First-principles data

* indium niobate [P2/c, #13], Bi substituting for Nb, 1 in 4: DFT (PBEsol) calculated largest Eg near the Fermi energy 1.947 eV, calculated E_LUMO − E_HOMO 1.947 eV